- amorphous In-Ga-Zn-O (In:Ga:Zn = 4:2:3), 16 Ga atoms, defect-free, quenched sample 2: HSE06 on r2SCAN geometries (remark: such values missed their lab check; a learned potential made the glass) ⁷¹Ga C_Q magnitude averaged over all sites 15.9 MHz, average absolute ⁷¹Ga NQCC (C_Q) across the 12 sites bonded to 4 O atoms 15.4 MHz, average absolute ⁷¹Ga NQCC (C_Q) across the 4 sites bonded to 5 O atoms 17.5 MHz
- rutile tin(IV) oxide (P4₂/mnm), Al_{Sn}, charge 0, spin 1/2, about C2v symmetry, nucleus: Sn with 6 O at 2.03 to 2.21 Å, 2.21 Å from the atom with the most spin, mean of 2 alike: r2SCAN on HSE06 geometries spin-up minus spin-down electron count in the atom's Voronoi cell -0.007 electrons
- amorphous In-Ga-Zn-O (In:Ga:Zn = 1:3:2), Ga atom (neighbours O at 1.79, 1.80 and 1.89 Å; nearest metal Ga at 2.91 Å; 1.62 Å from the defect) at an O vacancy (charge +1; the missing O was bonded to 2 Ga and 1 Zn; nearest metals Ga at 1.6 Å, Ga at 1.9 Å, Zn at 2.1 Å, Zn at 3.8 Å and Ga at 3.8 Å): DFT (r2SCAN) (remark: a learned potential made the glass; this form is never the stable one in HSE06) s contribution to the local spin moment in the PAW sphere 0.032 electrons, p-orbital spin population in the atom's PAW sphere 0.059 electrons, d-projected spin population within the atomic PAW sphere 0.016 electrons
- cleavage of the AlCl–O bond in gas-phase AlOCl: PBE0-D3(BJ)//ωB97X-D3(BJ) (remark: not checked against measurements) 0 K bond dissociation energy 4.15 eV